Simulation summary

[r²SCAN+rVV10//rev-vdW-DF2] CH₃CH(CH₃)NCCH₂/CoSi₂(111) (Si-terminated) (remark: the same calculation in rev-vdW-DF2 missed its lab check): energy of adsorption (negative = exothermic) = -2.84 eV, energy of formation from CH₄(g), NH₃(g) and H₂(g) = 4.06 eV
[rev-vdW-DF2] reaction HCl* + O* → OH* + Cl* on Al/Sc-terminated Al₃Sc(111): chlorine-hydrogen distance in the activated complex (bond being broken) = 1.41 Å, TS H···O distance (bond formation) = 1.51 Å, magnitude of the imaginary vibrational wavenumber at the saddle point, slab kept rigid = 144 cm-1, Bader charge on the adsorbate in the transition state (net) = -1.70 e, ZPE correction to the forward barrier = -0.01 eV
[r²SCAN ΔSCF on r²SCAN+rVV10 geometries] clean (001)-oriented C54 TiSi₂ surface, surface Ti atom (bonded to 8 Si, and to N of the adsorbate; 0.2 Å above the adsorbate-free surface's top heavy atom; one of 3 alike) beside reacted Ta(NMe2)5 (split into C8H24N4Ta (on Si and Ti) and C2H6N (on Ti)), surface coverage 0.64 nm⁻² (remark: its lab check passed, but had no case like this; the thin slab distorts; the surface is metastable, as it has a lower form; other products may be lower): titanium 2p3/2 core-electron binding energy shift (ΔCEBE) from the same level in the substrate = 0.90 eV, initial-state contribution to the substrate-referenced titanium 2p3/2 binding-energy shift = 1.09 eV, relaxation contribution to the Ti 2p3/2 chemical shift with respect to the substrate peak = -0.19 eV
[scalar-relativistic Hartree-Fock] an isolated pair of neutral Ne and Pd atoms, lowest electronic state found, spin-unrestricted (remark: unlike r2SCAN's): twice the total spin projection (2S_z) at 0.2 Å = 4, twice the total spin projection (2S_z) at 0.25 Å = 2, twice the total spin projection (2S_z) at 0.3 Å = 2, twice the total spin projection (2S_z) at 2 Å = 2, twice the total spin projection (2S_z) at 2.2 Å = 2, twice the total spin projection (2S_z) at 2.4 Å = 2
[HSE06] indium gallium zinc oxide (ZnInGaO₄) (R3m), Rh substituting for Ga (remark: less sure for a partly filled d or f shell; the host's gap may be too narrow): ε(0/+1) − Ev = 1.05 eV, Ec − ε(0/+1) = 1.99 eV, ε(−1/0) − Ev = 2.79 eV, Ec − ε(−1/0) = 0.24 eV
[HSE06 on r²SCAN geometries] amorphous In-Ga-Zn-O (In:Ga:Zn = 2:1:1), In atom (with a share of the trapped electrons; neighbours O at 2.13, 2.24, 2.27 and 2.35 Å; nearest metal Zn at 2.73 Å; 3.96 Å from the defect) at interstitial H (charge -1; as a hydroxyl; nearest metals Ga at 2.4 Å, In at 2.7 Å, In at 2.9 Å, Zn at 2.9 Å and In at 3.1 Å) (remark: such values missed their lab check, which had only other elements; a learned potential made the glass; the structure isn't a minimum in HSE06; it may ionize in a larger cell; metals trap two of the electrons, and in HSE06 such forms are almost never as stable as charge +1; includes a lasting rearrangement of the glass): C_Q (e²qQ/h) of ¹¹⁵In = -291 MHz, asymmetry parameter η of the electric field gradient tensor = 0.32
[r²SCAN-D4//PBE0-D3(BJ)] gas-phase reaction SiMe2(OMe)2 + NH3 → SiMe(NH2)(OMe)2 + CH4: enthalpy of reaction at 298 K = -66.5 kJ mol⁻¹
[B2GP-PLYP-D3(BJ)//ωB97X-D3(BJ)] gas-phase dissociative electron attachment e⁻ + SnMeCl3 → SnMeCl2⁻ + Cl (remark: not checked against measurements): thermochemical threshold at 0 K = 0.59 eV